Computed values

At the LAK on r²SCAN geometries level, an In atom (bonded to 6 O at 2.00 to 2.31 Å) in amorphous In-Ga-O with In:Ga = 1:1 (quenched sample no. 8, free of defects) (remark: such values missed their lab check, which had only other elements; a learned potential made the glass) shows a quadrupole coupling C_Q of ¹¹⁵In of -293 MHz.
According to HSE06 on r²SCAN geometries, an In atom (bonded to 5 O; 3.47 Å from the defect) at an O vacancy holding one H (charge +1; as H on metal; the missing O was bonded to 3 In; nearest metals In at 2.0 Å, In at 2.3 Å, In at 3.4 Å, In at 3.6 Å and In at 3.8 Å) in amorphous In-Zn-O with In:Zn = 2:1 (remark: such values missed their lab check, which had only other elements; a learned potential made the glass) has a quadrupole coupling C_Q of ¹¹⁵In of -216 MHz.